Simulation summary

Al₂As₃Ga₂P [R3m, #160]
functional: LDA
energy of formation: -0.44 eV per atom

PtHgSi [F-43m]
functional: SevenNet-l3i5 (machine-learned potential)
energy of formation: -0.02 eV per atom

As₂H₂O₁₀PbRu₂ [C2/m, #12]
functional: LAK
remark: not the ground state; doubtful: it includes the strain energy of another functional's geometry
energy of formation: -1.35 eV per atom

AgAu₂Sn₂ [P3m1, #156]
functional: PBEsol
energy of formation: -0.08 eV per atom

HfZr2GeO8 [Cm]
functional: PBEsol
energy of formation: -3.06 eV per atom

rock salt MoN
functional: PBE+D2
remark: doubtful: it includes the strain energy of another functional's geometry
energy of formation: -0.17 eV per atom
expt.: MoN (phase not stated): formation enthalpy = -17 kcal/mol

Al₂AsSb [R3m, #160]
functional: r2SCAN+rVV10
energy of formation: -0.37 eV per atom

SeSnTaTe₃ [P3m1, #156]
functional: vdW-DF2
energy of formation: -0.09 eV per atom

Sb₂SnTe₄, two-dimensional crystal
functional: PBEsol
energy of formation: -0.14 eV per atom

O₄SiSn [Fmmm, #69]
functional: PBEsol
remark: doubtful: it includes the strain energy of another functional's geometry
energy of formation: -1.96 eV per atom

Cu₃P₄Zn₃ [P4̄3m, #215]
functional: PET-OMAD-S (machine-learned potential)
energy of formation: 0.04 eV per atom

Ge₂HfSi₂Zr [C2, #5]
functional: PBE
energy of formation: -0.50 eV per atom